Simulation summary

Within HSE06, PbTiK₈O₈ (space group P1) (remark: doubtful: it includes the strain energy of another functional's geometry) is found to have an energy of mixing from K4PbO4 and K4TiO4 in the P-1 structure of 4.735 meV/atom.